Simulation summary

Within PBEsol ΔSCF on r2SCAN+rVV10 geometries, a surface As atom (bonded to 3 Ga, and to Hf of the adsorbate; 0.3 Å below the adsorbate-free surface's top heavy atom; one of 2 alike) beside the adsorbed product of the step Hf(NMe2)4 → Hf(NMe2)3* + NMe2* on clean (110) surface of GaAs (adsorbed at an areal density of 0.74/nm²) (remark: its lab check passed, but had no case like this; the product may have lower forms) is found to have an As 3d5/2 chemical shift referenced to the substrate's own As 3d5/2 line of -0.04 eV.